{"formula": "HfO2", "sg": "Pca21", "case": "La on Hf's site next to La on Hf's site, charge -1, spin 1/2, about C1 symmetry, nucleus: La with 8 O at 2.22 to 3.01 Å, part of the defect, 6.37 Å from the atom with the most spin", "xc": "r²SCAN on HSE06 geometries", "remark": "this charge is never the stable one; the defect's images may have set the spin's place; the electron may be partly the host's own", "net spin on the atom (in its Voronoi cell) [electrons]": 0.000}